Computed values

crystal & space group & system & functional & share of the lattice thermal conductivity that is tunnelling between modes at 300 K by the Boltzmann equation in HSE06, with one element's mass changed [%] & share of the heat-carrying phonons' scattering that is by four-phonon collisions at 300 K by the Boltzmann equation in HSE06, with one element's mass changed [%] & free path beyond which half of the heat is carried at 300 K by the Boltzmann equation in HSE06, with one element's mass changed [nm] & lattice thermal conductivity along a at 300 K by the Boltzmann equation in HSE06, with one element's mass changed [W/(m K)] & lattice thermal conductivity along b at 300 K by the Boltzmann equation in HSE06, with one element's mass changed [W/(m K)] & lattice thermal conductivity along c at 300 K by the Boltzmann equation in HSE06, with one element's mass changed [W/(m K)] \\
\hline
hexagonal Ba5AuP3O12 & P63/m & temperature: 300, mass of: Au, mass: 20.0 & Boltzmann equation in the hybrid HSE06, with Au's mass set to 20 & 41.66 & 17.2 & 16.1 & 0.75 & 0.75 & 0.88 \\
rhombohedral ZnMgO2 & R-3m & temperature: 300, mass of: Zn, mass: 24.3 & Boltzmann equation in the hybrid HSE06, with Zn's mass set to 24.3 & 2.71 & 13.7 & 15.6 & 21.11 & 21.11 & 19.28 \\